compound  space group  system  theory  D(E) averaged from about 0.2 eV below to about 0.2 eV above E<sub>F</sub> [states/eV per atom]  ΔE vs. the undeformed cell [meV atom⁻¹]  average in-plane normal stress (+ tensile, − compressive) [GPa]
ZrHfSe<sub>2</sub>Te<sub>2</sub>  P-3m1, no. 164  +1% (0001) biaxial strain  optB88-vdW  0.265  1.943  1.092